r2SCAN+SOC run on Sc4Si3 in I-43d, No. 220, C atom occupying a Si lattice site, 1 of 12 replaced finished: density of states within about 0.4 eV of the Fermi level = 0.428 states/eV per atom
HSE06 hybrid DFT run on Ti3Mo2Ni in P4/mmm, Hf substituting for Mo, 1 in 8 (remark: doubtful: it includes the strain energy of another functional's geometry) finished: substitution energy = 0.51 eV
HSE06 hybrid DFT run on TiPt2Cu (110) surface in P4/mmm, No. 123, slab thickness = 6.8 Å finished: calculated band gap = 0.00 eV
optPBE-vdW run on Cd7ZnSe5Te3 in P3m1, No. 156, Bi atom occupying a Se lattice site (site 3 of 5), 1 of 15 replaced finished: calculated gap between filled and empty levels = 0.000 eV
DFT (PBEsol) run on InGa3As4 in Pmm2, No. 25, neutral As-on-Ga antisite (site 1 of 2), cell size N_atoms = 32 finished: calculated gap between filled and empty levels = 0.079 eV
DFT (PBEsol) run on Pd6Au3In2Sb in Immm finished: calculated band gap = 0.00 eV
DFT (PBEsol) run on CaLaFeSnO6 in Pc, No. 7, N atom occupying an O lattice site (site 6 of 6), 1 of 24 replaced (remark: not the ground state) finished: net spin moment of the cell = 19 μB, largest spin moment on one atom = 3.869 μB
OFR2 run on B-type yttrium sesquioxide, Ta atom occupying an Y lattice site (site 2 of 3), 1 of 18 replaced finished: net spin moment of the cell = 2 μB, largest spin moment on one atom = 0.938 μB